Crystal  Space group  Method  Remark  Mixing energy relative to PbS and CdS in the Fm-3m structure [meV/atom]
PbCdS2  C2/m  r²SCAN+rVV10  doubtful: the cell and its end members may not have kept one structure  25.25